| formula | space group | case | measured | method | remark | result |
|---|---|---|---|---|---|---|
| KInO2 | P63/mmc | (11-20) surface, 5.0 Å film | - | r2SCAN+D4 | - | ionization potential 4.49 eV |
| Mg6In2N | P4/mmm | neutral Ne interstitial, 36-atom cell | - | DFT-HSE06 | - | density of states within about 0.4 eV of the Fermi level 0.262 states/eV per atom |
| CaHfS$_{3}$ (calcium hafnium sulfide) | Pnma, orthorhombic | - | - | GW (G₀W₀@r2SCAN) | - | calculated band gap 2.52 eV |
| InPd$_{6}$Ti | P4/mmm, tetragonal | neutral Ti antisite on the Pd site (next to 8 Pd and 4 Ti), 32-atom simulation cell | - | rMS-RPBEl | - | density of states within about 0.4 eV of the Fermi level 0.433 states/eV per atom |
| Hf$_{3}$Sc$_{2}$N$_{4}$ | P-3m1, trigonal | - | - | SG4 | - | density of states within about 0.2 eV of the Fermi level 0.336 states/eV per atom |
| Ge$_{3}$Se$_{4}$ | C2/m, monoclinic | (110) surface, film thickness 7.1 Å | - | DFT-PBEsol | - | surface energy 0.32 J/m² |
| ordered W$_{0.5}$Mo$_{0.5}$Si$_{0.5}$Ge$_{1.5}$ | Cm, monoclinic | neutral vacant Ge site (next to 3 Ge, 3 Mo, 2 Si and 2 W), vs. pure elements, 36 atoms/cell | - | DFT-HSE06 | doubtful: it includes the strain energy of another functional's geometry | formation energy 2.26 eV |
| Zn$_{2}$Ni$_{3}$Hf | P-3m1, trigonal | In incorporated on the Zn sublattice (next to 3 Hf, 8 Ni and 3 Zn), 1 of 12 replaced | - | DFT-r2SCAN | - | density of states within about 0.4 eV of the Fermi level 0.572 states/eV per atom |
| antiperovskite Ca3SnO | Pm-3m | As substituting for Sn, 1 in 8 | - | vdW-DF-cx | - | calculated gap between filled and empty levels 0.000 eV |
| SrTiO$_{3}$ (strontium titanate) | P2$_{1}$/m, monoclinic | (100) surface, film thickness 16.1 Å | bulk SrTiO3 (cubic perovskite, Pm-3m): smallest direct gap = 3.75 eV | DFT-r2SCAN | - | calculated smallest direct gap 3.946 eV |
| Au2AgZn | R-3m | (11-20) surface, 5.8 Å film | - | DFT-HSE06 | - | work function 4.35 eV |
| In8As7Sb | R3 | P substituting for As (site 3 of 3), 1 in 14 | - | TASK | doubtful: the k-points may have missed a band edge, or a crossing of bands | calculated gap between filled and empty levels 0.043 eV |
| Ag2ZnSnO4 | Pc | - | - | DFT-HSE06 | - | formation energy -0.95 eV per atom |
| ZnPtTi$_{4}$ | - | (101) film, thickness ≈ 9 Å, Nb substituted for the outermost Ti | - | DFT-r2SCAN | - | work function 3.60 eV |
| GaPt$_{2}$La | Pnma, orthorhombic | Pd incorporated on the Pt sublattice (5-fold site), 1 of 16 replaced | - | DFT-HSE06 | - | substitution energy 0.29 eV |
| SnTi$_{3}$O$_{8}$ | P2, monoclinic | S incorporated on the O sublattice (site 2 of 4), 1 of 16 replaced | - | DSH | - | calculated widest gap near the Fermi level 3.309 eV; calculated gap between filled and empty levels 3.309 eV |
| TcKO$_{3}$ | P2$_{1}$/m, monoclinic | - | - | DFT-r2SCAN | doubtful: it includes the strain energy of another functional's geometry | formation energy -1.81 eV per atom |
| W$_{3}$S$_{4}$Te$_{2}$ | Cm, monoclinic | - | - | rVV10 | - | formation energy -0.55 eV per atom |
| Cs2N3Br | P4/mbm | - | - | DFT-HSE06 | - | volume 28.7 Å³ per atom |
| CsLiSeO4 | F-43m | (110) surface, 11.5 Å film | - | DFT-r2SCAN | - | surface energy 0.28 J/m² |
| AlB$_{2}$P$_{2}$As | Cmc2$_{1}$, orthorhombic | neutral vacant P site (next to 2 B), 72-atom simulation cell | - | SCAN+rVV10 | - | net spin moment of the cell 0.999 μB; largest spin moment on one atom 0.278 μB |
| NiWSi | Pnma, orthorhombic | (001) surface, film thickness 13.9 Å | - | BEEF-vdW | - | work function 4.71 eV |
| InPd$_{3}$Ba$_{2}$ | R-3m, rhombohedral | neutral Pd antisite on the In site, 24-atom simulation cell | - | DFT-r2SCAN | - | mean outward shift of the defect site's first shell of neighbours -0.001 Å; largest shift of a host atom 0.140 Å |
| Zn$_{2}$SiO$_{4}$ (zinc silicate) | I-42m, tetragonal | (101) surface, film thickness 12.1 Å | - | MACE-MPA-0 (machine-learned potential) | - | surface energy 0.64 J/m² |